Computed values

Crystal, Space group, Functional, K0 [GPa]
V2MnCuSe7, No. 5, PET-OMat-S (machine-learned potential), 36